DFT results

Zr3TiN4 (Pm-3m) was studied in r2SCAN, where its near-Fermi-level density of states (DOS, window half-width ≈ 0.2 eV) equals 0.387 states/eV per atom.